## rhombohedral Pd3Cu2 (R-3m, rhombohedral)
SevenNet-l3i5 (machine-learned potential) results
formation enthalpy: -0.08 eV atom⁻¹

## orthorhombic TiTaIrCo5 (Pmm2, orthorhombic)
SCAN results
remark: doubtful: it includes the strain energy of another functional's geometry
formation enthalpy: -0.28 eV atom⁻¹

## tetragonal NaAlSi (P4/nmm, tetragonal)
GGA-PBEsol results
formation enthalpy: -0.09 eV atom⁻¹

## rhombohedral Ac2OH4 (R-3m, rhombohedral)
HSE results
formation enthalpy: -1.24 eV atom⁻¹

## monoclinic Rb4CuAgP2 (C2/m, monoclinic), ordering with C2/m symmetry, 33% of pairs unlike
r²SCAN results
formation enthalpy: -0.40 eV atom⁻¹

## rhombohedral Ga4NAs2P (R3m, rhombohedral)
vdW-DF2 results
remark: doubtful: it includes the strain energy of another functional's geometry
formation enthalpy: -0.09 eV atom⁻¹

## monoclinic Hf4TiVN4 (Cm, monoclinic)
r²SCAN results
formation enthalpy: -1.56 eV atom⁻¹

## tetragonal MgPd2Ag (P4/mmm, tetragonal)
r²SCAN results
formation enthalpy: -0.44 eV atom⁻¹

## rhombohedral Ni3ZnO7 (R-3, rhombohedral)
r²SCAN results
formation enthalpy: -1.04 eV atom⁻¹

## Ba4CuAgSc2O8 (I4/mmm)
BLYP results
remark: doubtful: it includes the strain energy of another functional's geometry
formation enthalpy: -2.12 eV atom⁻¹

## PtNi4 (I4/mmm)
GGA-PBEsol results
formation enthalpy: 0.00 eV atom⁻¹

## PtTe5 (Cmmm)
HSE results
remark: doubtful: it includes the strain energy of another functional's geometry
formation enthalpy: -0.17 eV atom⁻¹

## SrNbPO2 (P4/mmm)
GGA-PBEsol results
formation enthalpy: -1.99 eV atom⁻¹

## trigonal GeHfS2Te2 (P-3m1, trigonal)
PET-OMat-S (machine-learned potential) results
remark: doubtful: it includes the strain energy of another functional's geometry
formation enthalpy: -0.43 eV atom⁻¹

## cubic Mn2PtIn (F-43m, cubic)
MACE-MPA-0 (machine-learned potential) results
formation enthalpy: -0.10 eV atom⁻¹

## Mn3CoPtNi5 (Pm)
GGA-PBEsol results
formation enthalpy: 0.01 eV atom⁻¹

## Ge4P5N3 (R3)
PET-OMat-S (machine-learned potential) results
formation enthalpy: 0.24 eV atom⁻¹

## trigonal Ta2W3Mo4 (P-3m1, trigonal)
RPA@r2SCAN results
remark: doubtful: it includes the strain energy of another functional's geometry
formation enthalpy: -0.13 eV atom⁻¹

## cubic LiZrIrSi (F-43m, cubic)
r²SCAN results
formation enthalpy: -0.91 eV atom⁻¹

## trigonal Al6N2P3As (P3m1, trigonal)
r²SCAN results
formation enthalpy: -0.70 eV atom⁻¹

## trigonal TaNbNi4 (P-3m1, trigonal)
PET-OMat-S (machine-learned potential) results
formation enthalpy: -0.21 eV atom⁻¹

## monoclinic Ge10SiC (Cm, monoclinic)
r2SCAN+SOC results
remark: doubtful: it includes the strain energy of another functional's geometry
formation enthalpy: 0.22 eV atom⁻¹

## Ca4AuCu3 (Pmm2)
PET-OMat-S (machine-learned potential) results
formation enthalpy: -0.33 eV atom⁻¹

## monoclinic SrSe2 (C2/c, monoclinic)
r2SCAN-L results
formation enthalpy: -1.47 eV atom⁻¹